low-density a-InGaZnO4 model with ρ = 5.53 g·cm⁻³, O atom (bonded to 5 Zn; 3.41 Å from the defect) at interstitial H (charge +1; as a hydroxyl; nearest metals Zn at 2.5 Å, In at 2.6 Å, Zn at 2.6 Å, Ga at 2.7 Å and Zn at 2.9 Å) by r2SCAN (remark: such values missed their lab check; a learned potential made the glass; the structure isn't a minimum in HSE06; includes a lasting rearrangement of the glass) => ¹⁷O quadrupole coupling C_Q (eQV_zz/h) 2.30 MHz, asymmetry parameter η of the electric field gradient tensor 0.39
transition state for the oxidative addition reaction W(CO)5 + CH3CH2I → W(C2H5)I(CO)5 in the gas phase, singlet PES by ωB97X-D3(BJ) => r(C–I) for the bond being broken 2.63 angstrom, order of the breaking carbon-iodine bond from Mayer analysis 0.52, bond-forming W···C distance 2.90 angstrom, Mayer bond order (MBO) of the W–C bond being formed 0.33, bond-forming W···I distance 2.85 angstrom, Mayer bond order (MBO) of the W–I bond being formed 0.51
Mo monomer at an A step (square microfacet) on Ru(0001) by r2SCAN+rVV10 (remark: this method missed its lab check on barriers; the slab's magnetism may be an artefact) => activation energy for adatom hopping on the upper terrace 0.589 eV, downhill hopping barrier across the step, from the upper edge 1.031 eV, Ehrlich-Schwoebel (ES) barrier, hopping mechanism, as descent saddle minus terrace saddle 0.773 eV, activation energy for step descent via the exchange mechanism, starting at the upper edge 0.353 eV, Ehrlich–Schwoebel barrier for exchange (step-descent saddle energy minus terrace saddle energy) 0.095 eV
the reaction Al(Me-amd)(CH3)* → Al(Me-amd)* + CH3* on Al/Co-terminated CoAl(110), Me-amd: N,N'-dimethylacetamidinate by harmonic transition-state theory on optB88-vdW//rev-vdW-DF2 (remark: the same calculation in rev-vdW-DF2 missed its lab check on barriers) => 200 °C forward rate constant, log10(k/s⁻¹) 10.7, 300 °C forward rate constant, log10(k/s⁻¹) 11.2, 400 °C forward rate constant, log10(k/s⁻¹) 11.5, log10(k_rev/s⁻¹) at 300 °C, per site at unit coverages 8.8
a-Si2N2O with NH2, OH and NH surface densities of 1.7, 3.4 and 3.4 nm⁻², band of the N-H stretch of hydrogen-bonded NH bonded to two Si (the lower in wavenumber of 2 such; one mode per cell), supercell cross-section 1.2 nm² by rev-vdW-DF2 (remark: such values missed their lab check in r2SCAN+rVV10; one small patch, and a learned potential made the glass) => ω_harm 3287 cm^-1
bare RuAl(110), B atom (in B2H4; bonded to 2 H and B, and to 2 Ru of the surface) of reacted B2H6 (split into B2H4 (on Ru) and 2 × H (on Ru)), coverage 1.00 per nm² by RPBE ΔSCF on r2SCAN+rVV10 geometries (remark: its lab check passed, but had no case like this; other products may be lower) => binding energy E_b of the boron 1s level with respect to the Fermi energy after calibration to one experimental line 189.68 eV
attack of H3PO4(aq) that breaks the Si–N bond of Si(NH2)3-NHSiH3 (a cluster representing silicon nitride), associative attack at 1 molar etchant, with 3 more water molecules included explicitly by r2SCAN-D4/SMD//B3LYP-D4 (remark: this method missed its lab check; the change with temperature is unreliable; probably overstates the barrier, as another protonated group would leave first; ωB97M-V's Si-N barriers are far below those from measured etch rates) => log10 of the reaction rate per bond in 1/s from the Eyring equation at 80 °C with 1 M etchant 6.3, log10 of the reaction rate per bond in 1/s from the Eyring equation at 160 °C with 1 M etchant 7.5
gaseous Al(CH2SiMe3)Cl2, name: dichloro(trimethylsilylmethyl)aluminium by PBE0-D3(BJ)//ωB97X-D3(BJ) => IE_v 9.70 eV
dissociation of an isolated BHCl2 molecule into BHCl and Cl⁻ upon capture of a free electron by ωB97M-V//ωB97X-D3(BJ) (remark: not checked against measurements) => 0 K thermochemical limit for the reaction 1.71 eV
HfO2 (P42/nmc), Al on Hf's site, with the pure elements as reservoirs by rev-vdW-DF2 with HSE06 band edges (remark: not checked against measurements) => E_form (E_F at midgap) 2.39 eV, favoured charge state with the Fermi energy at the middle of the band gap -1 e
N-adsorbed Al(111) (θ = 4.8 N/nm², initially adsorbate-free surface), 0.83 nm^2 surface supercell by RPBE//r2SCAN+rVV10 (remark: a rebuilt layer, which a real surface needn't reach; r2SCAN+rVV10 missed its lab check on level shifts) => work function Φ 3.91 eV, modification-induced work function change, ΔΦ -0.11 eV
wz-Al0.67Sc0.33N with a cation-site Ga concentration of 16.7%, (0001) epitaxial film, +2% biaxial strain, alloy modeled by one Al24Sc16Ga8N48 SQS by PBEsol (remark: not checked against measurements) => open-circuit longitudinal sound velocity along the c axis 7.72 km/s
electron-impact fragmentation of POI2 gas into the cation PI2⁺ and the atomic anion O⁻ by PBE0-D3(BJ)//ωB97X-D3(BJ) (remark: not checked against measurements) => 0 K thermochemical limit for the reaction 11.59 eV
cubic BN (F-43m), boron-site silicon (Si_B), ground-state structure at each charge state q by HSE06 (remark: not checked against measurements) => (+1/-1) charge transition level above the VBM at +1.5% hydrostatic volume change 5.704 eV, ε(+1/-1) − E_VBM for the lowest-energy orientation under [110] uniaxial stress at -1% strain 5.717 eV, ε(+1/-1) − E_VBM for the lowest-energy orientation under [110] uniaxial stress at +1% strain 5.652 eV
dissociation of an isolated MgI(OH) molecule into Mg(OH) and I⁻ upon capture of a free electron by ωB97M-V//ωB97X-D3(BJ) (remark: not checked against measurements) => 0 K thermochemical limit for the reaction 0.54 eV
RP-phase Ca2ZrO4, stress-free, space group Pbca by r2SCAN+rVV10 (remark: not checked against measurements) => mean calcium–ligand distance 2.352 angstrom, length of the shortest bond to any calcium atom 2.244 angstrom, ECoN(Ca) 5.2, maximum displacement d_max of Ca from its ideal site 0.37 angstrom, mean zirconium–ligand distance 2.104 angstrom, length of the shortest bond to any zirconium atom 2.084 angstrom